Calculations on palladium(111) bonded to orthorhombic perovskite-structured calcium stannate (001) with r2SCAN+rVV10 (remark: this method failed a lab check: a work of adhesion's change between two substrates) yield a work of separation of 1.56 J/m², a work of adhesion (at most twice the metal's surface energy) of 1.56 J/m² and a contact angle of 100 degrees.

Calculations on the BaxSr1−xZrO3 (x = 0.5)–strontium zirconate heterointerface, (001) orientation, at the in-plane lattice constant of Ba0.5Sr0.5HfO3 with a dielectric-dependent hybrid with spin–orbit coupling (remark: this method failed a lab check: barrier for electrons) yield an electron barrier from the first layer into the second of 0.337 eV.

With r2SCAN+rVV10, we obtain for calcium titanate (010) (Pnma)/BaMg2As2(0001) (P-3m1) a work of separation of 1.45 J/m², a shortest distance across of 1.99 Å and an interface dipole of 0.175 eV.

Calculations on barium metasilicate (001) (P212121)/potassium arsenide (10-11) (P63/mmc) with r2SCAN+rVV10 yield a work of separation of 0.451 J/m², a shortest distance across of 2.55 Å and an interface dipole of 0.231 eV.

With r2SCAN+rVV10, we obtain for indium(110) (I4/mmm)/Mg3NF3(100) (Pm-3m), fit 2 (remark: this method failed a lab check: work of separation) a work of separation of 0.516 J/m².

With r2SCAN+rVV10 with HSE06 band edges, we obtain for R-3 ZnPtF6(01-12) on Pnma SrCO3(101) a valence offset (film less substrate) of -1.90 eV and a conduction offset (film less substrate) of -4.04 eV.

With r2SCAN+rVV10 with HSE06 band edges, we obtain for the SrMg2Bi2(10-11) (P-3m1)/strontium titanate (110) (Pm-3m) heterojunction a valence offset (film less substrate) of 3.66 eV and a conduction offset (film less substrate) of 0.886 eV.

Calculations on BaCdAsF (P4/nmm) with r2SCAN+rVV10 yield a shear modulus of 29 GPa and a Young's modulus of 74 GPa.

With r2SCAN+rVV10 with HSE06 band edges, we obtain for the lanthanum lutetium oxide (100) (Pnma)/barium stannate (110) (Pm-3m) heterojunction a valence offset (film less substrate) of 0.316 eV and a conduction offset (film less substrate) of 4.29 eV.

Calculations on cesium dichloroiodide (10-11) (R-3m)/barium bismuthate (111) (C2/m), fit 3 with r2SCAN+rVV10 yield a work of separation of 0.647 J/m², a shortest distance across of 1.99 Å and an interface dipole of 1.32 eV.

Calculations on molybdenum(110) (Im-3m)/cadmium selenide (110) (F-43m), fit 3 with r2SCAN+rVV10 yield a shortest distance across of 2.51 Å and an interface dipole of 0.422 eV.

Calculations on the magnesium silicon arsenide (001) (I-42d)/Ba4As2O(001) (I4/mmm) heterojunction with r2SCAN+rVV10 with HSE06 band edges yield a valence offset (film less substrate) of -1.08 eV and a conduction offset (film less substrate) of -0.458 eV.

Calculations on silver(111) bonded to rutile-structured magnesium fluoride (101) with r2SCAN+rVV10 with HSE06 band edges yield an electron barrier of 3.08 eV.

Calculations on vanadium(110) (Im-3m)/tungsten diselenide (0001) (P63/mmc) with r2SCAN+rVV10 yield a shortest distance across of 2.45 Å and an interface dipole of 0.829 eV.

Calculations on TiPtGe(100) (F-43m)/gallium oxide (100) (C2/m) with r2SCAN+rVV10 yield a work of separation of 0.838 J/m², a shortest distance across of 2.30 Å and an interface dipole of 0.207 eV.

With r2SCAN+rVV10, we obtain for magnesium aluminate (110) (Fd-3m)/cobalt(II,III) oxide (110) (Fd-3m) a work of separation of 4.85 J/m², a shortest distance across of 1.90 Å and an interface dipole of -0.856 eV.

Calculations on copper(111) (Fm-3m)/CaMg2As2(0001) (P-3m1) with r2SCAN+rVV10 yield a shortest distance across of 2.45 Å and an interface dipole of 1.85 eV.

With r2SCAN+rVV10, we obtain for yttrium monoselenide (100) (Fm-3m)/InGaSb2(001) (P-4m2) [zincblende (100)] a shortest distance across of 2.96 Å and an interface dipole of -1.12 eV.

Calculations on orthorhombic BaTiO3 (No. 38) with TASK yield a theoretical excess of the least direct gap over the band gap in TASK of 0.46 eV.

With r2SCAN+rVV10 with HSE06 band edges, we obtain for C2/m Ga2O3(100) on Fm-3m GeTe(100) a valence offset (film less substrate) of -3.20 eV and a conduction offset (film less substrate) of 0.688 eV.

With r2SCAN+rVV10, we obtain for Ba2ZnN2(110) (I4/mmm)/zinc telluride (110) (F-43m) a work of separation of 0.732 J/m², a shortest distance across of 2.02 Å and an interface dipole of -2.09 eV.

With r2SCAN+rVV10, we obtain for Pnma ThSe2(100) on P4/nmm NaMgAs(001) a work of separation of 0.414 J/m², a shortest distance across of 2.93 Å and an interface dipole of 2.14 eV.

With r2SCAN+rVV10 with HSE06 band edges, we obtain for tantalum dioxide (100) (P42/mnm) on hafnium oxide (100) (P42/nmc), fit 2 (remark: this method failed a lab check: a barrier's change between two metals on one substrate) an electron barrier of 1.93 eV and a hole barrier of 4.37 eV.

With r2SCAN+rVV10 with HSE06 band edges, we obtain for I-42d ZnGeP2(110) on Fd-3m Si(110) a valence offset (film less substrate) of -0.256 eV and a conduction offset (film less substrate) of 0.495 eV.

With a dielectric-dependent hybrid with spin–orbit coupling, we obtain for the β-(InxGa1−x)2O3 (x = 0.125)–β-(AlxGa1−x)2O3 (x = 0.375) heterointerface, (010) orientation, at the in-plane lattice constant of β-Al0.25Ga1.75O3 (remark: this method failed a lab check: barrier for holes) a hole barrier from the first layer into the second of -0.0725 eV.

Calculations on aluminum phosphide (110) (F-43m)/rubidium sulfide (110) (Fm-3m), fit 2 with r2SCAN+rVV10 yield a work of separation of 0.604 J/m², a shortest distance across of 2.25 Å and an interface dipole of 2.47 eV.

With r2SCAN+rVV10, we obtain for R-3m RbHoS2(10-14) on P63/mmc WSe2(0001) a work of separation of 0.326 J/m², a shortest distance across of 3.49 Å and an interface dipole of -0.308 eV.

With r2SCAN+rVV10 with HSE06 band edges, we obtain for the lead selenide (100) (Fm-3m)/lead titanate (100) (Pm-3m) heterojunction a valence offset (film less substrate) of 1.76 eV and a conduction offset (film less substrate) of -0.634 eV.

Calculations on the indium arsenide–GaAs1−xSbx (x = 0.875) heterointerface, (001) orientation, at the in-plane lattice constant of GaSb with HSE06 with spin–orbit coupling yield an electron barrier from the first layer into the second of 0.710 eV, a hole barrier from the first layer into the second of -0.535 eV, a theoretical first layer's gap of 0.263 eV and a theoretical second layer's gap of 0.438 eV.

With r²SCAN, we obtain for a film of tantalum diboride on aluminum phosphide (001) an interface energy of 1.11 J/m².

With r2SCAN+rVV10, we obtain for hafnium nitride (100) (Fm-3m)/copper indium oxide (01-12) (R-3m) a shortest distance across of 2.13 Å and an interface dipole of -1.53 eV.

With r2SCAN+rVV10, we obtain for R-3m PtCoO2(01-12) on Pbam PbZrO3(001) a shortest distance across of 1.98 Å and an interface dipole of 1.26 eV.